Simulation summary

| crystal | space group | theory | volume [Å³ per atom] |
|---|---|---|---|
| orthorhombic CaI3Rb | Pnma | r2SCAN | 43.8 |